[GGA-PBEsol] ordered ZnS₀.₅Se₀.₅ (010) (Cm), 3.9 Å thick: ionization potential (IP) = 5.92 eV
[GGA-PBEsol] SrPbF₄ (112̄0) (R3̄m), 8.3 Å thick: ionization potential (IP) = 6.21 eV
[HSE06@PBE] carbon (110) (Fd3̄m), film thickness: 10.1 Å, termination: H: ionization potential (IP) = 3.65 eV
[PBE0@PBE] ordered W₀.₅Mo₀.₅Se₂ (C2/m), two-dimensional (2D) nanosheet, 2 layers thick: ionization potential (IP) = 5.56 eV
[r²SCAN] zinc(II) oxide (110) (P4₂/mnm), 9.8 Å thick: ionization potential (IP) = 6.00 eV; vs measured: ZnO (P63mc): ionisation energy = 7.82 eV (photoemission threshold)
[PBE0@PBE] InAl₂As₃ (100) (I4̄m2), 4.1 Å thick: ionization potential (IP) = 6.09 eV
[DFT-LDA] monoclinic zirconium oxide (001) (P2₁/c), 5.2 Å thick: ionization potential (IP) = 7.49 eV
[HSE06@PBE] β-germanium(IV) nitride (0001) (P6₃/m), 6.2 Å thick: ionization potential (IP) = 7.03 eV
[PBE+D3(BJ)] BeZnSTe (112̄0) (R3m), 7.8 Å thick: ionization potential (IP) = 5.30 eV
[GGA-PBE] hexagonal lanthanum oxysulfide (112̄0), 4.1 Å thick: ionization potential (IP) = 4.61 eV
[PBE+D3] LaAgO₂ (112̄0) (R3̄m), 5.7 Å thick: ionization potential (IP) = 3.75 eV
[PBE+D3] BiSbTe3 (P2/m), sheet, 2 layers: ionization potential (IP) = 4.72 eV
[r²SCAN+D4] greenockite (cadmium(II) sulfide), (101̄0) facet, 10.7 Å thick: ionization potential (IP) = 6.18 eV; vs measured: CdS (P63mc): ionisation energy = 7.21 eV
[DFT-LDA] alpha-molybdic oxide, two-dimensional (2D) nanosheet, 2 layers thick: ionization potential (IP) = 8.74 eV; vs measured: MoO3 (Pnma): ionisation energy = 9.5 eV
[PBE+D3(BJ)] chromium(III) iodide (P3₁12), two-dimensional (2D) nanosheet, 1 ML: ionization potential (IP) = 5.67 eV
[revPBE] GaPSe₄ (100) (I4̄), 9.0 Å thick: ionization potential (IP) = 5.41 eV